Computed values

A neutral Mo vacancy defect (Vac_Mo) (site 1 of 2) in orthorhombic ReMo2NbS8 in Pmm2 (24-atom simulation cell, with respect to the elemental phases) was studied in rVV10, where its formation enthalpy equals 4.74 eV.
A neutral W interstitial in WP2 in C2/m (36-atom cell, P-rich) was studied in DFT-HSE06 (remark: doubtful: it includes the strain energy of another functional's geometry), where its formation enthalpy equals 5.38 eV.